DFT results

compound, space group, method, bulk modulus B_0 [GPa]
Na3AgO2, "Ibam, #72", DFT-r2SCAN, 58
Ca2TiO(PO4)2, Cc, DFT-r2SCAN, 108
Hf4IrPt3, Pmm2, DFT-r2SCAN, 192
BaMoON2, "C222_1, #20", DFT-r2SCAN, 116